Calculations on Al2VTi5C4 (P-3m1, trigonal) with DFT-PBEsol yield an electron-phonon resistivity at 300 K of 21.0 μΩ-cm.

Calculations on Sc2Ge (P4/nmm) with DFT-PBEsol yield an electron-phonon resistivity at 300 K of 61.5 μΩ-cm.

With DFT-r2SCAN, we obtain for Ag5Ni2 (C2/m, monoclinic) (remark: without LO-TO splitting) a highest Γ-point phonon frequency of 195 cm-1.

Calculations on GaZn3Ni3 (R-3m, rhombohedral) with DFT-r2SCAN yield a ρph(300 K) in the ab plane of 16.31 μΩ-cm, a phonon resistivity ρph parallel to c at T = 300 K of 14.04 μΩ-cm, an electron-phonon coupling constant λ of 0.258 and an electronic mean free path at T = 300 K of 9.448 nm.

Calculations on PNO (Cc) with DFT-r2SCAN yield a cell volume per atom of 12.5 Å³/atom.

With DFT-PBEsol, we obtain for CrTe2 (Pa-3) a near-Fermi-level density of states (DOS, window half-width ≈ 0.4 eV) of 0.609 states/eV per atom, a near-EF spin polarization of -7.61 %, a largest normal-mode wavenumber at the simulation cell's Brillouin-zone center of 237.6 cm-1 and a max. atomic spin moment ms of 2.596 μB.

With DFT-PBEsol, we obtain for SnZn2Sc2 (Cmmm, orthorhombic) a near-Fermi-level density of states (DOS, window half-width ≈ 0.2 eV) of 0.873 states/eV per atom, an arithmetic mean of the Voigt and Reuss shear moduli of 47.36 GPa, a Young's modulus (Voigt–Reuss–Hill average) of 119.5 GPa, a Drude plasma energy ħω_p averaged over directions of 4.080 eV, a ρ0λ averaged over transport directions of 12.07 10⁻¹⁶ Ω m² and a Poisson's ratio (Voigt–Reuss–Hill average) of 0.262.

Calculations on Al2MnY (Cmcm, orthorhombic) with DFT-HSE06 yield a ΔHf of -0.39 eV atom⁻¹.